Within r2SCAN+rVV10, Nb₂SiSe₄ (No. 14) is found to have an E_f of -0.9 eV/atom.
La₂IrPd₃Ga₄ (No. 115) was studied in r2SCAN meta-GGA, where its E_f equals -0.9 eV/atom.
Within r2SCAN+U, VOF (C2) is found to have an E_f of -2.8 eV/atom.
Within r2SCAN+rVV10, ordered Ga₀.₅Al₀.₅Se (No. 15) is found to have an E_f of -0.6 eV/atom.
Y₆GaBi₂ (No. 189) was studied in r2SCAN+rVV10, where its E_f equals -0.7 eV/atom.
V₃₂N₃ (No. 10) was studied in r2SCAN meta-GGA, where its E_f equals -0.3 eV/atom.
Within r2SCAN meta-GGA, K₃YAs₂O₆ (No. 164) is found to have an E_f of -2.2 eV/atom.
YZnInS3 (Cmcm) was studied in r2SCAN meta-GGA, where its E_f equals -1.4 eV/atom.
In₃Sn₂ (No. 166) was studied in r2SCAN meta-GGA, where its E_f equals 0.1 eV/atom.
In₂SnS (No. 122) was studied in r2SCAN+rVV10, where its E_f equals -0.3 eV/atom.
Within r2SCAN meta-GGA, KNiPaS₄ (No. 2) is found to have an E_f of -1.4 eV/atom.
Within r2SCAN meta-GGA, Li₈Pb₃ (No. 166) is found to have an E_f of -0.4 eV/atom.
C₁₄H₁₉IN₂ (No. 2) was studied in r2SCAN+rVV10, where its E_f equals -0.1 eV/atom.
Rb₂KCu₂Cl₇ (No. 139) was studied in r2SCAN+rVV10, where its E_f equals -1.6 eV/atom.
KCuZrTeSe₂ (No. 63) was studied in r2SCAN+rVV10, where its E_f equals -1.2 eV/atom.
Hf₃Ni₂Pd₂As₄ (No. 6) was studied in r2SCAN meta-GGA, where its E_f equals -0.8 eV/atom.